First-principles data

BeMnF6 in Imm2, No. 44 by r²SCAN+U → maximum local magnetic moment 2.39 μB, saturation magnetisation μ_0M_s 0.00 T, energy of the lowest non-ferromagnetic order relative to the ferromagnetic state -1 meV per magnetic atom
MnIr4AlB2 in R-3m, No. 166 by r2SCAN → maximum local magnetic moment 3.76 μB, saturation magnetisation μ_0M_s 0.00 T, absolute value of the spin polarization at EF 0.00 %, energy of the lowest non-ferromagnetic order relative to the ferromagnetic state -108 meV per magnetic atom
Cu2SnO4 in P-1 by r²SCAN+U → maximum local magnetic moment 0.67 μB, saturation magnetisation μ_0M_s 0.00 T, energy of the lowest non-ferromagnetic order relative to the ferromagnetic state -5.5 meV per magnetic atom
U2Co3Al in R-3m, No. 166 by r2SCAN → maximum local magnetic moment 1.09 μB, saturation magnetisation μ_0M_s 0.40 T, absolute value of the spin polarization at EF 46 %, energy of the lowest non-ferromagnetic order relative to the ferromagnetic state 11 meV per magnetic atom
Ba4Mn2TaSbO11F in Cmc21, No. 36 by r2SCAN → maximum local magnetic moment 3.88 μB, saturation magnetisation μ_0M_s 0.00 T, energy of the lowest non-ferromagnetic order relative to the ferromagnetic state -12 meV per magnetic atom
Na3Fe5O12 in I41/acd, No. 142 by r²SCAN+U → maximum local magnetic moment 3.60 μB, saturation magnetisation μ_0M_s 0.15 T, absolute value of the spin polarization at EF 100 %, energy of the lowest non-ferromagnetic order relative to the ferromagnetic state -102 meV per magnetic atom
Zr2Nb4Fe7 in R-3m, No. 166 by r2SCAN → maximum local magnetic moment 2.61 μB, saturation magnetisation μ_0M_s 0.82 T, absolute value of the spin polarization at EF 4 %, energy of the lowest non-ferromagnetic order relative to the ferromagnetic state 8 meV per magnetic atom
MnMoF5 in P1, No. 1 by r²SCAN+U → maximum local magnetic moment 4.11 μB, saturation magnetisation μ_0M_s 0.00 T, energy of the lowest non-ferromagnetic order relative to the ferromagnetic state -18.3 meV per magnetic atom